compound  case  method  remark  result
GaN (gallium mononitride)  Mn_Ga-Nᵢ pair, charge 0, spin 5/2, about C1 symmetry, nucleus: Ga with 4 N at 1.91 to 1.96 Å, 3.38 Å from the atom with the most spin  DD-PBE0 on HSE06 geometries  a state with opposed spins is lower; not HSE06's ground state  nuclear quadrupole coupling constant (NQCC) of gallium-69 33.2 MHz; Voronoi spin population of the atom 0.038 electrons
beta-gallia  Ca_Ga-Liᵢ pair, charge +1, spin 1/2, on the Ga site with 6 O at a mean 2.00 Å, about C1 symmetry, nucleus: Ga with 6 O at 1.94 to 2.07 Å, 2.07 Å from the atom with the most spin  DFT-HSE06  -  nuclear quadrupole coupling constant (NQCC) of gallium-69 16.8 MHz; quadrupolar asymmetry parameter η_Q 0.49; Voronoi spin population of the atom -0.005 electrons; N_s↑ − N_s↓ in the atom's PAW sphere -0.003 electrons; integrated p spin density inside the atomic PAW sphere -0.005 electrons